First-principles data

γ-nitrogen (N) (at 1 GPa) was studied in HSE06+BSE, where its lowest direct exciton binding energy equals 5.317 eV, its optical gap (lowest bright exciton) equals 7.603 eV and its refractive index at λ = 589 nm from the Bethe–Salpeter equation equals 1.445. Experimentally, N2 (solid) at ambient pressure has a refractive index of 1.22 (4 K).
Within HSE06+BSE, Mg4ZnO5 [Immm] is found to have a lowest direct exciton binding energy of 0.503 eV and a refractive index at λ = 589 nm from the Bethe–Salpeter equation of 1.871.